{"formula": "cerium scandium antimonide CeScSb", "sg": "No. 139", "xc": "HSE06", "remark": "doubtful: it includes the strain energy of another functional's geometry", "E_form [eV atom⁻¹]": -0.98}